Sc3TaCo4 (P4/mmm, no. 123), +2% equibiaxial strain in (001) / r2SCAN / cell volume per atom: 15 A^3/atom
CSe2 (P-3m1) / r2SCAN+rVV10 / D(E) averaged from about 0.2 eV below to about 0.2 eV above EF: 0.569 states/eV per atom / mean carrier speed at the Fermi energy: 6.227 10⁵ m/s / energy relative to the Pbcn phase: 756.0 meV atom⁻¹